When gaseous SiF2Br2 (name: dibromodifluorosilane) is calculated with binary-encounter-Bethe (BEB) theory on Hartree-Fock orbitals with an ωB97M-V threshold (remark: not checked against measurements), the total electron-impact ionization cross section at 100 eV is 10.7 Å², the total electron-impact ionization cross section at 200 eV is 8.62 Å², the total electron-impact ionization cross section at 500 eV is 5.17 Å² and the total electron-impact ionization cross section at 1000 eV is 3.16 Å².

We ran binary-encounter-Bethe (BEB) theory on Hartree-Fock orbitals with an ωB97M-V threshold on gaseous AlH2(vinyl) (name: dihydrido(vinyl)aluminium) (remark: not checked against measurements) and found that its total electron-impact ionization cross section at 100 eV is 8.19 Å², its total electron-impact ionization cross section at 200 eV is 6.21 Å², its total electron-impact ionization cross section at 500 eV is 3.52 Å² and its total electron-impact ionization cross section at 1000 eV is 2.10 Å².

We ran binary-encounter-Bethe (BEB) theory on Hartree-Fock orbitals with an ωB97M-V threshold on gaseous GeMe2(OH)2 (name: dihydroxydimethylgermane) (remark: not checked against measurements) and found that its total electron-impact ionization cross section at 100 eV is 11.9 Å², its total electron-impact ionization cross section at 200 eV is 9.66 Å², its total electron-impact ionization cross section at 500 eV is 5.78 Å² and its total electron-impact ionization cross section at 1000 eV is 3.53 Å².

When gaseous OsO3 (name: osmium trioxide) is calculated with binary-encounter-Bethe (BEB) theory on Hartree-Fock orbitals with an ωB97M-V threshold (remark: not checked against measurements; Hartree-Fock's electronic state may differ from DFT's), the total electron-impact ionization cross section at 100 eV is 7.46 Å², the total electron-impact ionization cross section at 200 eV is 6.57 Å², the total electron-impact ionization cross section at 500 eV is 4.20 Å² and the total electron-impact ionization cross section at 1000 eV is 2.64 Å².